First-principles data

berndtite (stannic sulfide) (#164), 2D slab, 1 layer | rev-vdW-DF2 | IP 6.92 eV [experimental value: SnS2 (P-3m1): ionisation energy = 6.44 eV (single crystal, 300 K, slight surface contamination, possible band bending, XPS)]